rev-vdW-DF2 run on decomposition of chemisorbed or physisorbed CHCHCC to surface-bound CCHCC and H on Al/Co-terminated CoAl(110) (remark: this method missed its lab check) finished: activation barrier from the adsorbed reactant = 0.55 eV